DFT results

We ran ωB97M-V//r2SCAN+rVV10 on the reaction O-H* + SiPh(OMe)3 → O-SiPh(OMe)2* + MeOH (first ligand exchange) on α-cristobalite SiO<sub>2</sub>(101) terminated by 4.9 non-geminal single silanol groups per nm² (lateral cell area of 1.63 nm²) (remark: not checked against measurements) and found that its adsorption energy prior to reaction, negative for binding is -1.21 eV, its overall reaction energy, from separated reactants to separated products is -0.68 eV, its energy of the separated products relative to the separated reactants, at the best site found is -0.94 eV, its reaction energy from separated reactants to adsorbed products, before desorption is -1.08 eV and its ΔE<sub>des</sub> of the gaseous product is 0.40 eV. We ran HSE06-D3(BJ)//r2SCAN+rVV10 on the reaction SnH4(g) + H* → SnH3* + H2(g) (exchange with a surface group; the two bonds swap partners) at a surface Ge atom on H-covered Ge(110) (1.36 nm² cell) (remark: not checked against measurements) and found that its adsorption energy prior to reaction, negative for binding is -0.27 eV and its energy of the separated products relative to the separated reactants, at the best site found is -0.74 eV. When the etch step *Zn + *OH + HF(g) → *Zn-F + H2O(g) (HF turning OH into H2O, with its F going to Zn; once the site has reacted with 1 HF) on amorphous InGaZnO<sub>4</sub> with an unpassivated surface (A = 1.16 nm² per surface cell) is calculated with RPBE//r2SCAN+rVV10 (remark: not checked against measurements; one patch of a glass that a learned potential made), the pre-reaction adsorption energy, negative for a bound state is 0.06 eV and the E<sub>rxn</sub> at the best site found, isolated reactants to isolated products is 0.01 eV. We ran HSE06-D3(BJ)//r2SCAN+rVV10 with a ωB97M-V cluster correction on the etch step (*Si)(*SiH)2SiH + CF2(g) → (*SiH)2SiH-CF2-*Si (CF2 inserting into the Si-Si back bond) on slab of Si(110) whose top-layer atoms are each capped with one H (1.25 nm² slab model) (remark: not checked against measurements) and found that its pre-reaction adsorption energy (negative = favorable) is -0.13 eV and its ΔE (separated reactants → product) is -1.13 eV. When the reaction H(g) + SiH2Cl* → SiH2* + HCl(g) (abstraction by a radical) at a surface C atom on otherwise H-covered 4H-SiC(000-1) (a neighbouring C bears H, 0.98 nm² cell) is calculated with RPBE//r2SCAN+rVV10 (remark: not checked against measurements), the adsorption energy prior to reaction (negative values indicate binding) is 0.07 eV, the energy of the separated products relative to the separated reactants is -0.16 eV, the reaction energy from isolated reactants to adsorbed products (before desorption) is -0.11 eV and the energy required to desorb the gaseous product is -0.04 eV. We ran r2SCAN+rVV10 on the reaction AsH3(g) → AsH2* + H* (dissociative adsorption) at the two atoms of one dimer (bare Si and bare Si) on bare Si<sub>0.5</sub>Ge<sub>0.5</sub>(001)-2×1 surface (lateral cell area of 2.46 nm²) (remark: not checked against measurements; one random arrangement of the alloy) and found that its adsorption energy prior to reaction, negative for binding is -1.08 eV and its reaction energy ΔE, separated reactants → product is -2.46 eV. We ran RPBE//r2SCAN+rVV10 on the reaction Si2H6(g) → SiH3* + SiH3* (dissociative adsorption) at the two atoms of one dimer (bare Ge and bare Ge) on otherwise H-covered Si0.75Ge0.25(001)-2×1, strained to the lattice of Si (−1.0%) (2.36 nm² cell) (remark: not checked against measurements; one random arrangement of the alloy) and found that its adsorption energy prior to reaction, negative for binding is 0.21 eV and its reaction energy ΔE, separated reactants → product is -1.28 eV. When the ligand transfer F* + Si(CH3)4 → CH3* + SiF(CH3)3, which hands CH3 to a top Zr atom (originally bonded to 6 F) on β-phase ZrF<sub>4</sub>(-111) (A = 1.80 nm² per surface cell) is calculated with HSE06-D3(BJ)//r2SCAN+rVV10 (remark: not checked against measurements), the pre-reaction adsorption energy, negative for a bound state is -0.55 eV, the net reaction energy including product desorption, relative to the separated reactants is 0.82 eV, the reaction energy from the separated reactants to the adsorbed products, before desorption is -0.01 eV and the energy change on desorption of the gaseous product is 0.83 eV.